DFT results

Within PBE0@PBE, rhombohedral HfSnO$_4$ (R$\bar{3}$m, #166) is found to have a computed energy band gap of 4.24 eV.